amorphous SiO<sub>2</sub> with a surface OH density of 4.1 nm⁻², band of the Si-O stretch of OH bonded to Si (mixed with the motion of the slab's own bonds; the higher in wavenumber of 2 such; one mode per cell) at the reacting site before the step O-H* + SiCl4 → O-SiCl3* + HCl, 1.5 nm² per periodic cell
functional: DFT-PBEsol
remark: such values missed their lab check in r2SCAN+rVV10; one small patch, and a learned potential made the glass
harmonic wavenumber: 944 cm-1

H-saturated Si(100)-2×1 (two H per dimer, one on each Si), band of the twist of CH2 bonded to C and Si (mixed with the rock of CH3 bonded to C; the higher in wavenumber of 2 such; one mode per cell) at the reacting site after the step Si-H* + Si(nPr)(OMe)3 → Si-Si(nPr)(OMe)2* + MeOH, 1.2 nm² per periodic cell
functional: DFT-PBEsol
remark: the product may have lower forms
harmonic wavenumber: 1172 cm-1